Simulation summary

| Compound | Space group | Functional | Remark | Heat of formation [eV atom⁻¹] |
|---|---|---|---|---|
| orthorhombic Fe2KRbF8 | Pmmn | PBE+U | - | -2.85 |
| monoclinic Al3GaY2N6 | Cm | LDA | doubtful: it includes the strain energy of another functional's geometry | -1.50 |
| hexagonal Mo3MnLi2O8 | P63mc | AM05 | doubtful: it includes the strain energy of another functional's geometry | -1.92 |
| Sn7Ge3Si6 | Pm | r²SCAN+SOC | doubtful: it includes the strain energy of another functional's geometry | 0.18 |
| SrFeGaO4 | Pnma | PBE+U | - | -2.31 |
| Sn2Ge5Si | P3m1 | PET-OMat-S (machine-learned potential) | - | 0.08 |
| tetragonal AgNaB2Te4 | I422 | PBEsol | - | 0.11 |
| Al2Co | P-3m1 | RPBE | - | -0.23 |
| rhombohedral Al2Co5Pt | R-3m | PET-OMat-S (machine-learned potential) | - | -0.25 |
| trigonal Mo4SSeTe6 | P3m1 | LDA | - | -0.44 |
| tetragonal RhPbSrO4 | I4mm | PBEsol | - | -1.52 |
| monoclinic Al4GaInN6 | Cm | MACE-MPA-0 (machine-learned potential) | - | -1.02 |